crystal, symmetry, theory, remark, bulk modulus B_0 [GPa]
Be3HgS4, #215, DFT-HSE06, -, 87
ordered Na0.625Li0.375, #229, DFT-PBEsol, -, 9
KYTe4, #125, PET-OMat-S (machine-learned potential), -, 26
Mg2Pd5Au5, C2/m, EAM (force field), -, 144
Sc5Ti3As8, #8, PET-MAD-S 1.6 (machine-learned potential), -, 91
Ge2Si2C, #44, SevenNet-l3i5 (machine-learned potential), doubtful: it relaxed to a cell whose proportions differ from the given one's by over 8%, 101
Hf4MoWSi4, #83, DFT-HSE06, -, 189
Ba2Rh, #164, DFT-PBEsol, -, 13
K2B4BiPO12, #2, SevenNet-0 (machine-learned potential), -, 53
IrNiSi, #129, PET-OMat-S (machine-learned potential), -, 220
TaTi3Rh4Cu16, #215, PET-OMat-S (machine-learned potential), -, 163
CuAuB2S4, P1, DFT-r2SCAN, -, 61
WPt5Cu4, #123, DFT-PBEsol, -, 237
Ir2IBr5, P1, rVV10, -, 26
PbCdSn2Se3S, #8, PET-MAD-S 1.6 (machine-learned potential), -, 36
Hf3MnN, #63, PET-OMat-S (machine-learned potential), -, 166
CsRbAuP, #40, DFT-PBEsol, -, 20
SrPt2In2, #11, DFT-PBEsol, -, 91
V2AgO6, P-1, SevenNet-0 (machine-learned potential), -, 26
Rb3Cd2Cl7, #139, SevenNet-l3i5 (machine-learned potential), -, 21
MnPd3Au2Ni6, #25, MACE-MPA-0 (machine-learned potential), -, 157
Co5PdNi6, #65, PET-OMat-S (machine-learned potential), -, 188
Ba8Pt3Pd2, #12, DFT-PBEsol, -, 25
Fe4NiPt3, I4/mmm, EAM (force field), -, 188